DFT results

hydroxylated α-Al2O3(0001) surface with 15.3 bridging OH groups per nm², Al atom (bonded to 3 Br, and to 3 O of the surface) of intact adsorbed AlBr3, surface coverage 0.73 nm⁻² | HSE06 ΔSCF on r2SCAN+rVV10 geometries (remark: not checked against measurements) | Al 2p3/2 BE shift from Al with 3 bonded Br neighbors in AlBr3 vapor -3.56 eV